DFT results

We ran DFT (PBEsol) on Hf5Ga2C3 (#166) (at 4 GPa) and found that its electronic density of states near the Fermi level (within about 0.2 eV) is 0.236 states/eV per atom.